Calculated properties

rev-vdW-DF2 gives an As_S center (site 4 of 6) in ordered SnS1.5Se0.5 (P3m1) (1/18 substitution) a substitution energy of 1.97 eV.
DFT-r2SCAN predicts that P substituting for Ge (site 1 of 11) in SnGe11 (Pm) (1 in 44) (remark: doubtful) has a substitution energy of 0.56 eV.
N12 gives a Nb_Ta center in W7Ta (P-4m2) (1/4 substitution) (remark: doubtful: it includes the strain energy of another functional's geometry) a substitution energy of 0.10 eV.
rev-vdW-DF2 predicts that a Si_Ge center in TaLaGe (P4/nmm) (1/8 substitution) (remark: doubtful: it includes the strain energy of another functional's geometry) has a substitution energy of -0.05 eV.
DFT-r2SCAN gives Zn substituting for Hg (site 2 of 4) in Cd3Hg4STe6 (P1) (1 in 8) a substitution energy of -0.74 eV.
DFT-PBEsol gives a Sn_Al center in AlIrW6 (Pm-3) (1/4 substitution) a substitution energy of 1.36 eV.
MACE-MPA-0 (machine-learned potential) gives a Zn_Al center in AlGaYLa (F-43m) (1/16 substitution) a substitution energy of 0.05 eV.
DFT-r2SCAN gives a Sn_Ta center (site 1 of 2) in MoTa2Zr2C5 (Cm) (1/6 substitution) a substitution energy of 5.63 eV.
DFT-HSE06 predicts that a Mo_Ta center in WTaZr2C4 (P2/m) (1/4 substitution) has a substitution energy of 1.71 eV.
DFT-HSE06 predicts that a Ga_Sn center in SnLa4Sb2 (I-42d) (1/4 substitution) has a substitution energy of 0.82 eV.
r²SCAN+SOC gives a Sr_La center (next to 8 Ge and 4 Pt) in PtLa2Ge3 (Pmm2) (1/8 substitution) (remark: doubtful: it includes the strain energy of another functional's geometry) a substitution energy of 0.71 eV.
DFT-PBEsol predicts that an Al_Ga center in Ga4Pt5Ba2 (Fmmm) (1/12 substitution) has a substitution energy of -0.28 eV.
DFT-HSE06 predicts that a Co_Al center in AlTa2C MAX phase (P6_3/mmc) (1/8 substitution) has a substitution energy of 1.00 eV.
mBEEF gives an O_Cl center (site 1 of 2) in Bi2STeCl2 (P3m1) (1/8 substitution) (remark: doubtful: it includes the strain energy of another functional's geometry) a substitution energy of 0.96 eV.
DFT-PBEsol gives a W_Ge center in beta-MoGe2 (1/18 substitution) a substitution energy of 2.67 eV.
DFT-HSE06 gives a Cl_Te center in Zr7Te (Fm-3m) (1/4 substitution) a substitution energy of 2.03 eV.
r²SCAN+rVV10 predicts that Bi substituting for Mn in CsMnCl3 (Pm-3m) (1 in 8) (remark: doubtful) has a substitution energy of 3.73 eV.
BEEF-vdW predicts that a Hf_Lu center in SnPdLu (P31m) (1/9 substitution) (remark: doubtful: it includes the strain energy of another functional's geometry) has a substitution energy of 0.92 eV.
DFT-HSE06 gives Cl substituting for S in CsAu3S2 (P-3m1) (1 in 12) a substitution energy of 0.83 eV.
DFT (LDA) gives a Sb_As center in scheelite-type LaAsO4 (1/10 substitution) (remark: doubtful: it includes the strain energy of another functional's geometry) a substitution energy of 0.85 eV.
DFT-HSE06 gives a Hf_Ti center (site 2 of 2) in gamma-Ti3O5 (1/12 substitution) (remark: doubtful: it includes the strain energy of another functional's geometry) a substitution energy of -0.79 eV.
rVV10 predicts that a Si_Te center in tetradymite-type Sb2SeTe2 (1/14 substitution) has a substitution energy of 1.88 eV.
SCAN predicts that a Ga_Si center (site 4 of 5) in ordered Ge0.125Si0.875 (Pmma) (1/28 substitution) (remark: doubtful: it includes the strain energy of another functional's geometry) has a substitution energy of 0.76 eV.
SevenNet-0 (machine-learned potential) gives La substituting for Ca in Ca2RuZn3 (R-3m) (1 in 8) a substitution energy of -0.42 eV.
DFT-r2SCAN gives a Cu_Rh center in RhZrMg (Pnma) (1/8 substitution) a substitution energy of 1.48 eV.
DFT-HSE06 gives a P_In center in wolframite NbInO4 (1/4 substitution) (remark: doubtful: it includes the strain energy of another functional's geometry) a substitution energy of 1.87 eV.
PET-MAD-S 1.6 (machine-learned potential) gives Ag substituting for Rh (next to 8 In and 6 Rh) in Rh5AuIn4 (P4/mmm) (1 in 20) a substitution energy of 0.93 eV.
DFT-r2SCAN gives Ti substituting for Zn in chalcopyrite ZnSnP2 (I-42d) (1 in 8) a substitution energy of 0.26 eV.
DFT-r2SCAN predicts that Ge substituting for Ga (site 2 of 2) in In2Ga3Sb5 (F222) (1 in 9) has a substitution energy of 1.24 eV.
WC predicts that a Cl_Se center (next to 4 Hg) in ZnHg2Se3 (P3m1) (1/12 substitution) (remark: doubtful: it includes the strain energy of another functional's geometry) has a substitution energy of 0.10 eV.
vdW-DF3-opt2 predicts that a Se_Te center (site 2 of 4) in Hg3Cd3S2Te4 (Pm) (1/8 substitution) has a substitution energy of -0.24 eV.
TM gives a substitutional vanadium impurity at the Pt site in fluorite-type Al2Pt (1/8 substitution) a substitution energy of 4.41 eV.